Calculated properties

Q: What does r2SCAN give for Mn segregated at the Σ5 (310)[001] symmetric tilt grain boundary in fcc Cu (A = 0.81 nm² per solute) (remark: not checked against measurements)?
A: The free-surface segregation energy, ΔE_seg^FS, relative to substitutional solute in bulk Cu, for the lowest-energy site on either fracture surface (negative = segregation favored) is -0.19 eV.